Crystal; Case; Theory; Remark; Result
porous carbon-doped oxide (SiCOH) with a methyl-to-silicon ratio of 2:3 (Si27C18O45H54 supercell); reaction Si-O + HCl → Si-Cl + H-O of one molecule with one Si-O bond, representative scissile bond of 1.62 Å, attacked Si center bearing 3 O and 1 C, departing O 2-fold coordinated by Si with a bond angle of 141°; r2SCAN+rVV10; the glass is a bond-switching model; "zero-point contribution to the precursor-state energy (referenced to the gas-phase molecule and pristine glass) 0.05 eV; change in zero-point energy on reaction (from the free molecule and the empty glass) 0.13 eV"
TiO2 (amorphous); reaction Ti-O + NH3 → Ti-NH2 + H-O of one molecule with one Ti-O bond, one typical bond, r = 2.02 Å, θ(Ti–O–Ti) = 109°/129° to it, nearest neighbors of attacked Ti: 6 O, of leaving O: 3 Ti; r2SCAN+rVV10; "a learned potential made the glass; other bonds change too"; zero-point contribution to the precursor-state energy (referenced to the gas-phase molecule and pristine glass) 0.19 eV
amorphous Si42C10O64 cell representing H-free SiOC with 9 at.% C; reaction Si-C + NH3 → Si-NH2 + H-C of one molecule with one Si-C bond, one typical bond, r(Si–C) = 1.89 Å, CN(attacked Si) = 2 O + 2 C, CN(leaving C) = 4 Si, θ at C = 84°, 103°, 112° relative to the bond; r2SCAN+rVV10; "the glass is a bond-switching model; other bonds change too"; "zero-point contribution to the precursor-state energy (referenced to the gas-phase molecule and pristine glass) 0.18 eV; change in zero-point energy on reaction (from the free molecule and the empty glass) 0.17 eV"
organosilicate glass (SiCOH) with 25% of the bridging O atoms replaced by CH2 (Si32C16O48H32 supercell); reaction Si-O + HBr → Si-Br + H-O of one molecule with one Si-O bond, one site picked for a low-lying product, d(Si–O) = 1.62 Å, ∠Si–O–Si = 131°, attacked Si bound to 4 O, leaving O to 2 Si; r2SCAN+rVV10; the glass is a bond-switching model; "zero-point contribution to the precursor-state energy (referenced to the gas-phase molecule and pristine glass) 0.05 eV; change in zero-point energy on reaction (from the free molecule and the empty glass) 0.14 eV"
borophosphosilicate glass with three B and two P to 14 Si (modelled as Si28B6P4O75); reaction B-O + H2O → B-OH + H-O of one molecule with one B-O bond, at one 1.38 Å bond picked as typical, with the attacked B bonded to 3 O, and the leaving O to 1 B and 1 P at an angle of 142° to the bond; r2SCAN+rVV10; the glass is a bond-switching model; "zero-point contribution to the precursor-state energy (referenced to the gas-phase molecule and pristine glass) 0.08 eV; transition-state ΔZPE with respect to the free molecule and the bare glass 0.02 eV; change in zero-point energy on reaction (from the free molecule and the empty glass) 0.13 eV"
Si2N2O (amorphous); reaction Si-N + HF → Si-F + H-N of one molecule with one Si-N bond, one site selected as typical, initial bond length 1.75 Å, attacked Si linked to 1 O and 3 N, leaving-group N to 3 Si at 87° and 134° to the bond being broken; r2SCAN+rVV10; a learned potential made the glass; zero-point contribution to the precursor-state energy (referenced to the gas-phase molecule and pristine glass) 0.07 eV
non-crystalline SiBCN with 8 atom % H (represented by Si28B24N54C8H10); reaction Si-C + NH3 → Si-NH2 + H-C of one molecule with one Si-C bond, at one 1.77 Å bond picked for a low transition state and for a low product, with the attacked Si bonded to 2 N and 1 C, and the leaving C to 1 B and 2 Si at angles of 110° and 117° to the bond; r2SCAN+rVV10; "the glass is a bond-switching model; this glass's gap and easiest reactions may be those of defects"; zero-point contribution to the precursor-state energy (referenced to the gas-phase molecule and pristine glass) 0.15 eV
amorphous SiOCN with 11% H (modelled as Si40O40N18C10H14); reaction Si-O + HF → Si-F + H-O of one molecule with one Si-O bond, at one 1.64 Å bond picked for a low product, with the attacked Si bonded to 3 O and 1 C, and the leaving O to 2 Si at an angle of 144° to the bond; r2SCAN+rVV10; the glass is a bond-switching model; "zero-point contribution to the precursor-state energy (referenced to the gas-phase molecule and pristine glass) 0.09 eV; transition-state ΔZPE with respect to the free molecule and the bare glass 0.01 eV; change in zero-point energy on reaction (from the free molecule and the empty glass) 0.11 eV"
OH-containing amorphous SiO2 (OH/Si molar ratio 1/6, cell composition Si36O75H6); reaction Si-O + HF → Si-F + H-O of one molecule with one Si-O bond, one scissile bond of 1.61 Å selected for a low-lying transition state, with 4 O around the target Si and 2 Si around the leaving O, whose other bond is at 130° to it; r2SCAN+rVV10; the glass is a bond-switching model; zero-point contribution to the precursor-state energy (referenced to the gas-phase molecule and pristine glass) 0.07 eV
hydrogenated amorphous silicon carbide (SiC:H) with 42% H (modelled as Si40C44H60); reaction Si-CH3 + H2O → Si-OH + CH4 of one molecule with one Si-CH3 bond, at one 1.89 Å bond picked for a low product, with the attacked Si bonded to 3 C and 1 Si, and the leaving C to 3 H and 1 Si at angles of 107°, 107° and 119° to the bond; r2SCAN+rVV10; the glass is a bond-switching model; "zero-point contribution to the precursor-state energy (referenced to the gas-phase molecule and pristine glass) 0.10 eV; transition-state ΔZPE with respect to the free molecule and the bare glass -0.06 eV; zero-point energy correction to the energy of reaction (from the gas-phase molecule and the empty glass, with the by-product released as free gas) 0.01 eV"
MgSiO3 (amorphous); reaction Mg-O + H2O → Mg-OH + H-O of one molecule with one Mg-O bond, at one 1.97 Å bond picked for a low transition state and for a low product, with the attacked Mg bonded to 4 O, and the leaving O to 1 Si and 2 Mg at angles of 91° and 141° to the bond; r2SCAN+rVV10; "a learned potential made the glass; other bonds change too"; zero-point contribution to the precursor-state energy (referenced to the gas-phase molecule and pristine glass) 0.08 eV
carbon-doped oxide (SiCOH) with one CH3 per Si (amorphous Si22C22O33H66 model); reaction Si-O + H2O → Si-OH + H-O of one molecule with one Si-O bond, attack at Si bearing 3 O and 1 C, leaving O 2-fold coordinated by Si with a 128° bond angle, one 1.65 Å bond chosen for low TS and product energies; r2SCAN+rVV10; the glass is a bond-switching model; "zero-point contribution to the precursor-state energy (referenced to the gas-phase molecule and pristine glass) 0.09 eV; transition-state ΔZPE with respect to the free molecule and the bare glass 0.00 eV; change in zero-point energy on reaction (from the free molecule and the empty glass) 0.10 eV"
fluorosilicate glass (SiOF) with 7% F (modelled as Si36F8O68); reaction Si-F + NH3 → Si-NH2 + HF of one molecule with one Si-F bond, at one 1.58 Å bond picked as typical, with the attacked Si bonded to F at 1.58, O at 1.61, O at 1.61 and O at 1.61 Å, and the leaving F to 1 Si; r2SCAN+rVV10; the glass is a bond-switching model; "zero-point contribution to the precursor-state energy (referenced to the gas-phase molecule and pristine glass) 0.13 eV; transition-state ΔZPE with respect to the free molecule and the bare glass 0.02 eV; zero-point energy correction to the energy of reaction (from the gas-phase molecule and the empty glass, with the by-product released as free gas) -0.05 eV"
phosphosilicate glass with one P to eight Si (modelled as Si32P4O74); reaction Si-O + H2O → Si-OH + H-O of one molecule with one Si-O bond, at one 1.63 Å bond picked for a low transition state, with the attacked Si bonded to 4 O, and the leaving O to 2 Si at an angle of 126° to the bond; r2SCAN+rVV10; the glass is a bond-switching model; "zero-point contribution to the precursor-state energy (referenced to the gas-phase molecule and pristine glass) 0.05 eV; transition-state ΔZPE with respect to the free molecule and the bare glass 0.00 eV; change in zero-point energy on reaction (from the free molecule and the empty glass) 0.11 eV"
a-Si:H (10% H, H12Si108 cell); reaction Si-Si + H2O → Si-OH + H-Si of one molecule with one Si-Si bond, at one 2.43 Å bond picked for a low transition state and for a low product, with the attacked Si bonded to 4 Si, and the leaving Si to 4 Si at angles of 62°, 91° and 119° to the bond; r2SCAN+rVV10; "a learned potential made the glass; some cells of the glass have a lower form"; "zero-point contribution to the precursor-state energy (referenced to the gas-phase molecule and pristine glass) 0.04 eV; change in zero-point energy on reaction (from the free molecule and the empty glass) 0.00 eV"